First-principles data

Within r²SCAN+rVV10, monoclinic Al4AgK3O8 (P21/c, #14) is found to have a magnetic moment per atom of 0.00 μB/atom.
Bi12Ir15Sb5S16 (R3) was studied in r²SCAN+rVV10, where its magnetic moment per atom equals 0.00 μB/atom.
Within r²SCAN+rVV10, Hg3As4O8 (P21/c) is found to have a magnetic moment per atom of 0.00 μB/atom.
Within r²SCAN+rVV10, cubic Be2CuNi (Fm-3m, #225) is found to have a magnetic moment per atom of 0.00 μB/atom.
Within optB86b-vdW, tetragonal Y2Te3 (P-4m2, #115) is found to have a magnetic moment per atom of 0.00 μB/atom.
Within DFT-r2SCAN, ZnTiN2 (P-4m2) is found to have a magnetic moment per atom of 0.00 μB/atom.
tetragonal PdSi3As4 (I-42m, #121) was studied in DFT-r2SCAN, where its magnetic moment per atom equals 0.00 μB/atom.
Within r²SCAN+U, tetragonal Ni4Mg2SiO8 (I4/mmm, #139) is found to have a magnetic moment per atom of 0.00 μB/atom.